First-principles data

Q: What does r2SCAN on HSE06 geometries give for Al on Ga's site next to interstitial O in β-Ga2O3 in C2/m (charge -1, spin 1/2, on the Ga site with 6 O at a mean 2.00 Å, about C1 symmetry, nucleus: Ga with 5 O at 1.87 to 2.00 Å, 2.0 Å from the atom with the most spin) (remark: this charge is never the stable one; the isotropic part lacks core polarization; in a test radical the isotropic part was over 25% off the all-electron value)?
A: The isotropic ⁶⁹Ga hyperfine coupling a is -75.4 MHz and the axial ⁶⁹Ga hyperfine coupling b (A∥ = a + 2b) is -1.28 MHz.

Q: What does HSE06 give for N on the Ga site in α-gallium mononitride (charge -1, spin 1/2, about Cs symmetry, nucleus: Ga with 4 N at 1.91 to 1.98 Å, 3.0 Å from the atom with the most spin, mean of 2 alike) (remark: the isotropic part lacks core polarization)?
A: The isotropic ⁶⁹Ga hyperfine coupling a is 61.3 MHz and the axial ⁶⁹Ga hyperfine coupling b (A∥ = a + 2b) is 4.73 MHz.